Within HISS, tetragonal InW3 in P4/mmm, #123 is found to have an atomic volume of 16.9 Å³ per atom. Within rev-vdW-DF2, trigonal Pt3Sn2S5Se5 in P3m1, #156 is found to have an atomic volume of 21.5 Å³ per atom. Within r²SCAN+rVV10, tetragonal Pt5ScAs in P4/mmm, #123 is found to have an atomic volume of 16.0 Å³ per atom. Within MACE-MPA-0+D3(BJ) (machine-learned potential), SiP2O6F2 in P-3 (+0.75% biaxial strain in the (0001) plane) is found to have an atomic volume of 12.6 Å³ per atom.